Calculated properties

Crystal	Space group	System	Theory	Remark	Result
a-InGaZnO<sub>4</sub> at a low density of 5.24 g/cm³	-	Ga atom (bonded to 4 O; 3.41 Å from the defect) at an O vacancy holding one H (charge -1; as H on metal; the missing O was bonded to 1 In and 2 Zn; nearest metals Zn at 1.9 Å, In at 2.4 Å, Zn at 2.8 Å, Ga at 3.2 Å and Ga at 3.4 Å)	r²SCAN	such values missed their lab check; a learned potential made the glass; metals trap two of the electrons, and in HSE06 such forms are almost never as stable as charge +1; the sign means little, as η is near 1	⁷¹Ga QCC (C_Q) 12.4 MHz; quadrupolar asymmetry parameter η<sub>Q</sub> 0.91
Ir(111) with a quarter monolayer of O adsorbed at fcc hollows in a (2×2) pattern	-	F atom (bonded to W, and to Ir of the surface; one of 2 alike) of intact adsorbed WF6, at a coverage of 0.98/nm²	RPBE ΔSCF on r2SCAN+rVV10 geometries	its lab check passed, but had no case like this; partly dissociated, with a bond stretched by over 18%; a bond of the surface opens	binding energy of the F 1s photoemission line (zero at the Fermi level, calibrated using one measured line) 683.13 eV
monoclinic HfO2	P21/c	C on O's site next to a vacancy of O, charge +4, at a 4-fold site of O and a 3-fold site of O, C1 symmetry, local vibrational mode: the only one	PBEsol at r2SCAN's lattice	its lab check passed, but had no case like this	ω<sub>harm</sub> 930 cm⁻¹
electron-impact dissociative attachment of PHBr gas forming PH and Br⁻	-	-	ωB97M-V//ωB97X-D3(BJ)	not checked against measurements	thermochemical threshold at 0 K -0.50 eV
α-gallium oxide	-	point defect P<sub>O</sub>, q = -1, defect density 1×10²⁰ cm⁻³, without phonon-carrier scattering, orientational average	PBEsol (partly with r2SCAN force constants) + T-matrix and Boltzmann transport	the same calculation in r2SCAN missed its lab check on dopants that give free carriers; the defect's scattering is probably a little low	lattice thermal conductivity κ<sub>L</sub> at 300 K for a boundary mean free path of 20 nm 4.90 W/(m·K); lattice thermal conductivity κ<sub>L</sub> at 300 K for a boundary mean free path of 100 nm 7.06 W/(m·K); lattice thermal conductivity κ<sub>L</sub> at 300 K for a boundary mean free path of 1000 nm 10.1 W/(m·K)
Q³ α-cristobalite SiO<sub>2</sub>(101) surface (4.9 SiOH nm⁻²)	-	band of the rock of CH3 bonded to Ga (3 modes per cell) at the reacting site after the step O-H* + GaMe3 → O-GaMe2* + CH4, 1.6 nm² per periodic cell	GGA-PBEsol	not checked against measurements; the product may have lower forms	surface-normal component of the infrared intensity per cell 54 km/mol
SiI<sub>2</sub> on MnP-type RhSi(011), Si-terminated, in the b < a < c axis setting	-	-	rev-vdW-DF2	this method missed its lab check; some starts fell apart, so it may be short-lived	chemisorption or physisorption energy (negative if bound) -3.05 eV; formation energy relative to HI(g), SiH<sub>4</sub>(g) and H<sub>2</sub>(g) -3.14 eV
wurtzite GaN with Sc on 41.7% of the cation sites, with the dopants filling whole columns along c	-	stress-free, Ga28Sc20N48 cell	GGA-PBEsol	not checked against measurements	v<sub>L</sub> along c at constant D 6.90 km/s
cluster of 2 Pt atoms on graphene	-	most stable structure located, not reacted with the substrate	GGA-PBEsol	the same calculation in r2SCAN+rVV10 missed its lab check; the program warned about an electronic state	per-atom atomization energy of the supported cluster, to free atoms and the bare surface 2.77 eV
Si(100)-(2×1), with one Cl on each dimer atom	-	etch step Cl2(g) → Cl (near the surface, with no covalent bond to it) + Cl (on a further Si), with none of the surface's bonds parted (the first reaction of Cl2 near the Si-Ge back bond of (*Ge)SiCl3; once the site has reacted with 2 Cl2; Ge in place of three of the site's Si neighbours), 1.18 nm² cell	r2SCAN+rVV10	includes the strain of a crowded layer	ZPE(TS) − ZPE(adsorbed state) -0.01 eV; zero-point correction to the apparent activation barrier, measured from the separated reactants 0.00 eV; ZPVE correction to the adsorption energy before reaction 0.01 eV
Si–N bond scission in Si(OH)<sub>3</sub>-N(CH<sub>3</sub>)<sub>2</sub>, a molecular model of SiCN, via acidic hydrolysis with H<sub>3</sub>O⁺ in water	-	associative alternative to the lowest reaction path identified, at 1 M etchant with 3 more explicit waters	r2SCAN-D4/SMD//B3LYP-D4	this method missed its lab check; ωB97M-V's Si-N barriers are far below those from measured etch rates	Δ‡G at 25 °C (greatest increase from the reactants or any preceding local minimum) 31.9 kJ/mol
WC (tungsten carbide)	P-6m2	free-standing [10-10] NW (diameter 0.65 nm), periodic W<sub>8</sub>C<sub>8</sub> cell of 16 atoms, current parallel to the wire, at 300 K	r²SCAN	not checked against measurements; magnetic here, unlike the bulk, perhaps spuriously; functionals differ widely on its moments	ballistic Landauer conductance at μ − E<sub>F</sub> = -0.2 eV 1.13 G₀; ballistic Landauer conductance at μ − E<sub>F</sub> = -0.1 eV 0.0468 G₀; ballistic Landauer conductance at μ − E<sub>F</sub> = +0.1 eV 0.0591 G₀; ballistic Landauer conductance at μ − E<sub>F</sub> = +0.2 eV 1.11 G₀
dissociation of adsorbed HCOOH into adsorbed CHOH and O on Ru(10-15)	-	-	optB88-vdW//rev-vdW-DF2	the same calculation in rev-vdW-DF2 missed its lab check	forward barrier E<sub>a</sub>,fwd, referenced to the adsorbed reactant 0.74 eV; transition-state level on the energy profile, with the gas-phase reactant as zero -0.55 eV
reaction of Ni(CH<sub>2</sub>CHCH<sub>2</sub>)<sub>2</sub> with CH<sub>3</sub>OH to form Ni(CH<sub>2</sub>CHCH<sub>2</sub>)(CH<sub>3</sub>O) and CH<sub>3</sub>CHCH<sub>2</sub> in the gas phase	-	-	transition-state theory with Eckart tunneling on ωB97M-V//ωB97X-D3(BJ)	this method missed its lab check on rates; part of the path wasn't followed, so the barrier may be higher	log10 P<sub>rxn</sub> (per collision, T = 100 °C, high-pressure limit) -12.1; log10 P<sub>rxn</sub> (per collision, T = 200 °C, high-pressure limit) -10.6; log10 P<sub>rxn</sub> (per collision, T = 300 °C, high-pressure limit) -9.5; log10 P<sub>rxn</sub> (per collision, T = 400 °C, high-pressure limit) -8.8
polar orthorhombic (Pca21) Hf0.5Zr0.5O2 with S on 3.12% of the anion sites	-	cell and ions relaxed to zero stress, single Hf<sub>16</sub>Zr<sub>16</sub>O<sub>62</sub>S<sub>2</sub> SQS cell, single-domain state, 1 along the long axis, 3 along P measured from the fluorite phase	r2SCAN+rVV10	not checked against measurements	piezoelectric charge constant d33 -3.0 pm/V; piezoelectric charge constant d31 -1.6 pm/V; piezoelectric charge constant d32 -2.9 pm/V; piezoelectric charge constant d15 -2.2 pm/V; piezoelectric charge constant d24 8.8 pm/V; film piezoelectric modulus d33,f under substrate clamping, along c -4.50 pm/V
rutile TiO<sub>2</sub> with 1 Y_Ti and 1 H_i per 8-f.u. cell	-	lowest-energy arrangement identified, zero stress, space group P1, ideal rutile cell setting with a ≤ b	LDA	the same calculation in r2SCAN+rVV10 missed its lab check; undoped rutile TiO2 comes out much too soft	soft-mode wavenumber along a 184 cm⁻¹; soft-mode frequency along the b axis 184 cm⁻¹; soft-mode frequency along the c axis 108 cm⁻¹; relative weight of the soft mode in the phonon part of the permittivity (E ∥ a) 0.18; relative weight of the soft mode in the phonon part of the permittivity (E ∥ b) 0.34; ratio of the soft-mode dielectric strength to the ionic permittivity along c 0.31
amorphous Al2O3 with 7.2 OH per nm²	-	reaction WF6 → WF5* + F* at a full inhibitor layer of bis(dimethylamino)dimethylsilane (bound by SiMe2(NMe2)2 + H* → SiC4H12N* + C2H7N; 1.8 per nm²), less one molecule per cell,, 1.11 nm² cell, gas at 10 Pa	transition-state theory on optB88-vdW//r2SCAN+rVV10	not checked against measurements; from a constrained structure, not a true saddle; one patch of a glass that a learned potential made; other bonds change too; the slab has a lower form; the top may be a constrained point on the way into the layer; with estimated vibrations	lg(k/s⁻¹) for the reaction starting from the adsorbed state, 400 °C 8.0
pristine Cu(111)	-	reaction HfCpCl3 → HfCl3* + C5H5* (HfCpCl3 = trichloro(cyclopentadienyl)hafnium) at a full inhibitor layer of butanethiol (bound by BuSH → C4H9S* + ½ H2; 6.1 per nm²), at a gas pressure of 10 Pa, in a 1.48 nm² simulation cell	transition-state theory on r2SCAN+rVV10	not checked against measurements; a surface atom is drawn up, over an unknown barrier; from a constrained structure, not a true saddle; its electronic state is in doubt; the final products' energy is unknown; with estimated vibrations	base-10 logarithm of the per-site net rate in s⁻¹ at 150 °C, assuming no competing reactions -54.1; base-10 logarithm of the per-site net rate in s⁻¹ at 250 °C, assuming no competing reactions -44.0; base-10 logarithm of the per-site net rate in s⁻¹ at 350 °C, assuming no competing reactions -37.2
amorphous Ga-Zn-O with Ga:Zn = 5:1	-	O atom (bonded to 2 Ga and 1 Zn; 2.57 Å from the defect) at an O vacancy holding one H (charge +1; as H on metal; the missing O was bonded to 3 Ga; nearest metals Ga at 1.7 Å, Ga at 1.8 Å, Ga at 2.2 Å, Ga at 3.5 Å and Ga at 3.5 Å)	r²SCAN	such values missed their lab check; a learned potential made the glass	NQCC C_Q for ¹⁷O 4.08 MHz; quadrupolar asymmetry parameter η<sub>Q</sub> 0.29
BaNi2P2	I4/mmm	r2SCAN structure	HSE06 + Boltzmann transport with a constant mean free path	not checked against measurements	three-axis average of the transverse orbital MR at a field-mean free path product of 100 T nm 0.95 %; three-axis average of the transverse orbital MR at a field-mean free path product of 1000 T nm 34 %; ordinary (orbital) longitudinal magnetoresistance averaged over three axes at a field–mean-free-path product of 100 T nm 0.26 %; ordinary (orbital) longitudinal magnetoresistance averaged over three axes at a field–mean-free-path product of 1000 T nm 11 %
tetragonal P42/nmc Hf<sub>0.5</sub>Zr<sub>0.5</sub>O<sub>2</sub> with Ce substituting 6.25% of the cations	-	on a (111) polar-phase template at +3% epitaxial strain, in its own energetically favored orientation, one Hf<sub>15</sub>Zr<sub>15</sub>Ce<sub>2</sub>O<sub>64</sub> quasirandom configuration	r2SCAN+rVV10	this method missed its lab check; the tetragonal cell is distorted, and is tetragonal only on average	mean static relative permittivity at constant strain 26.7; clamped out-of-plane static dielectric constant, with the fourfold axis tilted about 55° from the normal 24.4; smallest principal component of the clamped static dielectric tensor 20.1; ε<sub>2</sub>^S (static, ε<sub>1</sub>^S ≤ ε<sub>2</sub>^S ≤ ε<sub>3</sub>^S, principal values) 28.6; maximum principal value of the clamped static dielectric tensor (constant strain) 31.3
diamond-cubic germanium	Fd-3m	nearest-neighbor F<sub>i</sub>–Sn<sub>Ge</sub> pair, at the measured lattice, charge -1, atom: Ge with 3 Ge at 2.42 to 2.45 Å, 1 Sn at 2.58 Å and 1 F at 2.94 Å, 2.6 Å from the defect	r²SCAN	-	ground-state q<sub>Bader</sub>(Ge) -0.07 e; Ge Bader charge variation ΔQ with respect to the perfect lattice -0.07 e
monoclinic zirconia	-	nearest-neighbor V<sub>O</sub>–V<sub>O</sub> pair, most stable geometry for each charge state	HSE	its two charges lie on unlike sites or axes; not checked against measurements	charge-state transition level (1+/0) referenced to the VBM 4.09 eV; linear pressure coefficient of ε(+1/0) − E<sub>VBM</sub> 7 meV/GPa; pressure coefficient of E<sub>C</sub> − ε(+1/0) -11 meV/GPa
amorphous multicomponent oxide with In, Ga and Zn cations in a mole ratio of 1:3:6	-	In atom (neighbours O at 2.00, 2.09, 2.19, 2.22 and 2.25 Å; nearest metal Zn at 3.02 Å; 3.99 Å from the defect) at interstitial H (charge 0; as H on metal; nearest metals Zn at 1.8 Å, Zn at 1.8 Å, Zn at 2.1 Å, Zn at 2.4 Å and Ga at 3.0 Å)	HSE06 on r2SCAN geometries	a learned potential made the glass; the structure isn't a minimum in HSE06; this form is never the stable one in HSE06	s-like net spin within the atom's PAW radius -0.002 electrons; spin-up minus spin-down p occupancy of the atom's PAW sphere -0.001 electrons; d-orbital spin population in the atom's PAW sphere 0.001 electrons
thermal atomic layer deposition of MoSi<sub>2</sub> from Mo(PF<sub>3</sub>)<sub>6</sub> followed by SiH<sub>3</sub>Cl on the Si-terminated (112) surface of tetragonal MoSi<sub>2</sub>	-	doses: 10 Pa for 2 s then 100 Pa for 10 s, with 5 s purges	a mean-field microkinetic model on rev-vdW-DF2 (worse than guessing on published processes)	this model missed its lab check; saturation is unsure, as dense layers rebuild the surface; no growth of MoSi2; that may be false, as this functional puts deposition too far uphill	net Mo deposition per ALD cycle at 100 °C 0.00 atoms/nm²; net Si deposition per ALD cycle at 100 °C 0.00 atoms/nm²; net Mo deposition per ALD cycle at 200 °C 0.00 atoms/nm²; net Si deposition per ALD cycle at 200 °C 0.00 atoms/nm²; net Mo deposition per ALD cycle at 300 °C 0.00 atoms/nm²; net Si deposition per ALD cycle at 300 °C 0.00 atoms/nm²
pseudomorphic Nb on Mo(110)	-	-	rev-vdW-DF2	the same calculation in r2SCAN+rVV10 missed its lab check on wetting; the program warned about an electronic state	E<sub>b</sub> per atom at 1 ML vs. free atoms (positive = bound) 7.71 eV
the gas-phase reaction Zr(CH2tBu)(NMe2)3 → Zr(NMe2)3 + CH2tBu	-	-	ωB97M(2)//PBE0-D3(BJ)	not checked against measurements	BDE at 298 K 298.4 kJ/mol
Mo(110), with half a layer of O in threefold hollows (2×1)	-	surface Mo atom (bonded to 2 O and 10 Mo, and to I of the adsorbate; 1.2 Å below the adsorbate-free surface's top heavy atom; one of 2 alike) beside intact adsorbed HfI4, coverage 0.89 per nm²	r2SCAN+rVV10	-	shortest Mo-O bond distance 2.07 Å; longest Mo–O bond length 2.18 Å; shortest Mo–Mo bond length 2.58 Å; largest bond length d(Mo–Mo) 3.20 Å; Mo(surface)-I(adsorbate) bond distance 3.24 Å
Na<sub>2</sub>HgPb	Cmcm	structure relaxed with r2SCAN, axes chosen so that a > b > c	PBEsol + Boltzmann transport with a constant mean free path	the same calculation in r2SCAN missed its lab check; so anisotropic that a polycrystal's value can lie far from the mean	1/(e·abs(mean R<sub>H</sub>)) at 295 K 0.207 ×10²² cm⁻³; Hall-effect mobility at 295 K per nm of carrier mean free path 7.44 cm²/(V s)
NaGe<sub>6</sub>As<sub>6</sub>	C2/m	r2SCAN-relaxed structure, b < c < a	HSE	-	v<sub>F</sub> (Fermi-surface average) 5.05 ×10⁵ m/s
one V atom on a free-standing pristine MoTe<sub>2</sub> monolayer with the trigonal prismatic 1H structure	-	-	r2SCAN+rVV10	not checked against measurements; a trap on the path costs more to leave; assumes that the spin changes freely	through-plane migration barrier across the sheet from the landing site 1.00 eV
pair of neutral Rh and Au atoms in vacuum	-	lowest-energy electronic solution found, vs. two non-interacting atoms	scalar-relativistic LDA	not checked against measurements	pair potential V(r) at r = 0.4 Å 7962.8 eV; pair potential V(r) at r = 0.45 Å 5530.3 eV; pair potential V(r) at r = 0.5 Å 3945.3 eV; pair potential V(r) at r = 0.6 Å 2159.9 eV; pair potential V(r) at r = 0.7 Å 1241.6 eV; pair potential V(r) at r = 0.8 Å 724.1 eV